Simulation summary

With GGA-PBEsol, we obtain for a dhcp Pd(0001) slab in P6_3/mmc (6.8 Å slab) a density of states within about 0.2 eV of the Fermi energy of 2.415 states/eV per atom.